Calculated properties

When cubic K2LiAlF6 (Fm-3m) (at 300 K) is calculated with DFT (r2SCAN), the force from third-order IFCs as % of that from second-order IFCs at classical thermal displacements is 19, the percentage contribution of four-phonon processes to the scattering of heat-carrying phonons is 17 and the percent of lattice heat conduction due to interband phonon tunneling is 17.
We ran DFT (r2SCAN) on FeSi2 (Cmce) (at 600 K) and found that its force from third-order IFCs as % of that from second-order IFCs at classical thermal displacements is 17, its percentage contribution of four-phonon processes to the scattering of heat-carrying phonons is 7 and its percent of lattice heat conduction due to interband phonon tunneling is 8.
We ran r2SCAN+U on ScMoO4 (Pbcn) (at 300 K) and found that its force from third-order IFCs as % of that from second-order IFCs at classical thermal displacements is 15, its percentage contribution of four-phonon processes to the scattering of heat-carrying phonons is 3 and its percent of lattice heat conduction due to interband phonon tunneling is 10.
We ran DFT (r2SCAN) on monoclinic MnSc2Se2S2 (Cm) (at 300 K) and found that its force from third-order IFCs as % of that from second-order IFCs at classical thermal displacements is 19, its percentage contribution of four-phonon processes to the scattering of heat-carrying phonons is 8 and its percent of lattice heat conduction due to interband phonon tunneling is 7.